{"formula": "potassium fluoroboratoberyllate", "sg": "R32, #155", "xc": "r2SCAN", "energy separation between the two highest valence bands [eV]": 0.00}